DFT results

Formula  Symmetry  Method  μ0M [T]  DOS spin polarization at EF [%]
Sr4PdIn  C2/c  DFT-r2SCAN  0.023  11